Task: estimate the a collision-limit estimate on PBE0-D3(BJ) result for the gas-phase reaction [GaHCl2]2 → 2 GaHCl2 (remark: not checked against measurements).
Answer: upper-limit estimate of log10(k∞ / s⁻¹) at T = 200 °C 7.4, upper-limit estimate of log10(k∞ / s⁻¹) at T = 300 °C 9.3 and upper-limit estimate of log10(k∞ / s⁻¹) at T = 400 °C 10.6

Task: estimate the PBE0-D3(BJ)//ωB97X-D3(BJ) result for the gas-phase ion-pair formation e⁻ + FeCpH(CO) → FeH(CO)⁺ + Cp⁻ + e⁻ (remark: not checked against measurements).
Answer: thermochemical reaction threshold ΔE(0 K) 9.13 eV

Q: What does HSE06 give for the In vacancy in bixbyite In2O3 (space group Ia-3) (most favourable atomic arrangement for each defect charge) (remark: the supercell may bias an open shell's anisotropy; not checked against measurements)?
A: The ΔEf (q = 0) at a hydrostatic volume change ΔV/V0 = -1.5% is 40 meV, the ΔEf (q = 0) at a hydrostatic volume change ΔV/V0 = +1.5% is -57 meV, the change in defect formation energy at -2% biaxial strain in the (001) plane, most favorable orientation, charge state 0 is -53 meV, the change in defect formation energy at +2% biaxial strain in the (001) plane, most favorable orientation, charge state 0 is -212 meV, the formation enthalpy change of the defect in charge state 0 with uniaxial loading along [110] to -1% strain, preferred orientation is -65 meV and the formation enthalpy change of the defect in charge state 0 with uniaxial loading along [110] to +1% strain, preferred orientation is -62 meV.

Task: estimate the ωB97M-V/SMD//B3LYP-D4 result for the aqueous cleavage of the B-N bond of B(OH)2-NHB(NH2)2 (a cluster model of boron nitride) by HF2⁻ (3 further explicit waters, etchant at 1 mol/L, associative path) (remark: this method missed its lab check).
Answer: electronic energy ΔE of the product complex referenced to the free reactants -87.2 kJ mol⁻¹